Computed values

| compound | case | method | remark | solute segregation energy to the energetically preferred site from a substitutional site in bulk TiSi$_2$ (negative if bound) [eV] |
|---|---|---|---|---|
| Ru on the Ti site at the (011) twin boundary in C54 TiSi$_2$ | one impurity atom per 1.13 nm², a being the shortest cell edge and c the longest | r²SCAN | not checked against measurements | 0.09 |